Calculated properties

| Crystal | Symmetry | Theory | DOS at the Fermi level [per eV per atom] |
|---|---|---|---|
| Tc₂C | P6₃/mmc, No. 194 | DFT (r2SCAN) | 0.33 |
| FeCoNi2 | Cmmm | DFT (r2SCAN) | 0.65 |
| CaMg₂Cu₂Sn₂ | R-3m, No. 166 | DFT (r2SCAN) | 0.21 |
| Rh4In3Sn | I4/mmm | DFT (r2SCAN) | 0.32 |
| TiTaVIr | Pmmm | DFT (r2SCAN) | 0.55 |
| Mg4Rh2SnGe | P-6m2 | DFT (r2SCAN) | 0.29 |
| Mg₅Rh₃ | I4/mmm, No. 139 | DFT (r2SCAN) | 0.29 |
| Pd₂Au₈Sn | C2/m, No. 12 | DFT (r2SCAN) | 0.34 |
| Sr2Sn2AsP | P4mm | r2SCAN+rVV10 | 0.28 |
| Sc₁₀Si₃Sb₃ | P-62m, No. 189 | DFT (r2SCAN) | 0.67 |
| DyMg2Cu9 | P63/mmc | DFT (r2SCAN) | 0.37 |
| Zr₃PdPt₂InAl₂ | Amm2, No. 38 | DFT (r2SCAN) | 0.26 |